Computed values

Hf₂PoBr₆ (#12)
functional: r2SCAN+rVV10
remark: the crystal is unstable
ΔE for Br(s) release: 1.82 eV atom⁻¹

PbEu (#123)
functional: r²SCAN
total magnetic moment per atom: 0.00 Bohr magnetons per atom

CsTl4F5 (P-1)
functional: r²SCAN
ΔH_f: -2.03 eV atom⁻¹

OsZrGe (#189)
functional: r²SCAN
total magnetic moment per atom: 0.00 Bohr magnetons per atom

VTa₂B₂ (#127)
functional: GGA-PBE
density: 12.27 g/cc
energy above the convex hull of competing phases: -57 meV per atom
cohesive energy: 7.58 eV atom⁻¹
total density of states (TDOS) at E_F: 0.31 per eV per atom

NaSb₃F₁₀ (#173)
functional: r²SCAN
density: 4.29 g/cc
energy above the convex hull of competing phases: -13 meV per atom
cohesive energy: 3.84 eV atom⁻¹
lab value: density 4.23 g/cm³ (measured density)

YFeO2 (R-3m)
functional: r2SCAN+U
average volume per atom: 15.7 Å^3/atom

Sn₂Mg₆Si (#71)
functional: r²SCAN
density: 3.14 g/cc
energy above the convex hull of competing phases: 11 meV per atom
cohesive energy: 2.61 eV atom⁻¹

Mg(PO₂F₂)₂·2H₂O (#2)
functional: DD-r2SCANH
DD-r²SCANH direct–fundamental gap difference E_g,dir − E_g: 0.00 eV

TiNiAs (P4/nmm)
functional: PBEsol, harmonic
lowest Γ-point optical phonon frequency (PBEsol, negative if imaginary): 121 cm-1
highest Γ-point phonon frequency without LO-TO splitting (PBEsol): 292 cm-1
lowest cell-doubling zone-boundary phonon frequency from PBEsol (imaginary frequencies given as negative): 63 cm-1
GGA-PBEsol frequency of the leading phonon instability (negative, 0 if absent): 0 cm-1
PBEsol highest phonon frequency ω_max: 305 cm-1
average phonon frequency (PBEsol): 204 cm-1

NiCo₂Ti (#123)
functional: r²SCAN
ΔH_f: -0.27 eV atom⁻¹

MnVB (#63)
functional: GGA-PBE
density: 6.64 g/cc
cohesive energy: 5.67 eV atom⁻¹
total density of states (TDOS) at E_F: 1.03 per eV per atom

Bi₂Ca₂Ra (#164)
functional: r2SCAN with spin-orbit coupling
spin splitting at the top of the valence band with the r2SCAN meta-GGA: 0.000 meV
α_R (VBM, r2SCAN): 0.00 eV Å
conduction-band-edge spin splitting calculated with r²SCAN: 0.000 meV
Rashba parameter at the conduction band minimum (r2SCAN): 0.00 eV Å
ΔE_valley (VBM, r2SCAN): 0.000 meV

Co₃Fe₄Ge (#166)
functional: GGA-PBE
average volume per atom: 11.7 Å^3/atom

Cu₅Ir₃Ni₂ (#81)
functional: GGA-PBE
density: 13.30 g/cc
energy above the convex hull of competing phases: 52 meV per atom
cohesive energy: 4.86 eV atom⁻¹
total density of states (TDOS) at E_F: 0.97 per eV per atom

IrNiPS₃ (#31)
functional: r2SCAN+rVV10
density: 6.74 g/cc
cohesive energy: 4.84 eV atom⁻¹